compound	space group	functional	result
Pb3WO6	C2/c	r2SCAN+rVV10	magnetization M 0.00 Bohr magnetons per atom
Y3InSe6	Cmc21	Boltzmann equation in r2SCAN+rVV10	fractional contribution of intermode tunnelling to κph at T = 300 K from the phonon Boltzmann equation in r2SCAN 9.32 %; lattice thermal conductivity anisotropy κ_max/κ_min at 300 K (dispersion-corrected r2SCAN) 1.48; vdW-corrected r2SCAN phonon thermal conductivity κph in the direction of poorest heat conduction at 300 K 1.68 W/(m K); mean phonon Γ/ω (r2SCAN+vdW, 300 K) 1.5 %; Tr(κL)/3 at 300 K from DFT (r2SCAN) and the Boltzmann transport equation 2.14 W/(m K)